Calculated properties

formula & case & functional & remark & result \\
\hline
SiH* on Si-terminated tetragonal MoSi$_{2}$(112) & 1.24 nm² surface supercell & optB88-vdW//rev-vdW-DF2 & not checked against measurements; lies above a mixture of thinner and denser layers in rev-vdW-DF2 & mean formation energy per adsorbate (2.4 per nm², against SiH4(g) and H2(g)) -0.06 eV \\
CH$_{3}$O adsorbed on Ru(10$\bar{1}$1) & 0.93 nm² surface supercell & rev-vdW-DF2 & lies above a mixture of thinner and denser layers in rev-vdW-DF2 & mean formation energy per adsorbate (11.9 per nm², against CH4(g), H2O(g) and H2(g)) 1.19 eV \\
adlayer of carbon atoms on the Si/Ti-terminated (131) facet of TiSi$_{2}$ in the C54 structure (unit cell with a < b < c) & 1.11 nm² surface supercell & rev-vdW-DF2 & not checked against measurements; the surface itself rearranges; at best metastable in rev-vdW-DF2; may be far too high, as forms that rebuild the surface were set aside & mean formation energy per adsorbate (10.9 per nm², against CH4(g) and H2(g)) 1.96 eV \\
SiF adsorbed on Mo(110) & 1.12 nm² surface supercell & optB88-vdW//rev-vdW-DF2 & - & mean formation energy per adsorbate (13.4 per nm², against HF(g), SiH4(g) and H2(g)) -1.98 eV \\
OH adsorbed on Ir(111) & 1.03 nm² surface supercell & rev-vdW-DF2 & lies above a mixture of thinner and denser layers in rev-vdW-DF2 & mean formation energy per adsorbate (5.8 per nm², against H2O(g) and H2(g)) -0.04 eV; mean formation energy per adsorbate (7.8 per nm², against H2O(g) and H2(g)) -0.01 eV; mean formation energy per adsorbate (11.6 per nm², against H2O(g) and H2(g)) -0.04 eV; mean formation energy per adsorbate (13.6 per nm², against H2O(g) and H2(g)) -0.05 eV \\
CHC adsorbed on Co(0001) & 0.85 nm² surface supercell & RPBE//rev-vdW-DF2 & not checked against measurements; the surface itself rearranges & mean formation energy per adsorbate (9.4 per nm², against CH4(g) and H2(g)) 4.18 eV \\
atomic Br adlayer on Rh(111) & 1.01 nm² surface supercell & RPBE//rev-vdW-DF2 & - & mean formation energy per adsorbate (8.9 per nm², against Br2(g)) -0.97 eV; mean formation energy per adsorbate (10.9 per nm², against Br2(g)) -0.53 eV; mean formation energy per adsorbate (11.9 per nm², against Br2(g)) -0.38 eV \\
Si-terminated CoSi$_{2}$(111) with an adlayer of F atoms & 1.12 nm² surface supercell & rev-vdW-DF2 & not checked against measurements; the surface itself rearranges & mean formation energy per adsorbate (13.5 per nm², against F2(g)) -3.77 eV \\
an adlayer of CH2CHCH2 on Ni/Si-terminated NiSi(111) & 1.16 nm² cell & rev-vdW-DF2 & not checked against measurements; the surface itself rearranges; lies above a mixture of thinner and denser layers in rev-vdW-DF2 & mean formation energy per adsorbate (4.3 per nm², against CH4(g) and H2(g)) 2.22 eV \\
bromine adatom layer on the Al$_{3}$Sc(111) surface exposing both aluminum and scandium & 1.16 nm² surface supercell & RPBE//rev-vdW-DF2 & not checked against measurements; lies above a mixture of thinner and denser layers in rev-vdW-DF2 & mean formation energy per adsorbate (8.6 per nm², against Br2(g)) -1.43 eV \\